Task: estimate the LAK on r²SCAN geometries result for a Ga atom (bonded to 4 O; 2.92 Å from the defect) at an O vacancy (charge +2; the missing O was bonded to 1 In, 1 Ga and 1 Zn; nearest metals Zn at 1.7 Å, In at 2.1 Å, Ga at 2.9 Å, Zn at 3.2 Å and Zn at 3.5 Å) in amorphous phase of InGaZnO4 (270 K/ps quench) (remark: such values missed their lab check; a learned potential made the glass; includes a lasting rearrangement of the glass).
Answer: nuclear quadrupole coupling constant C_Q of ⁷¹Ga -13.8 MHz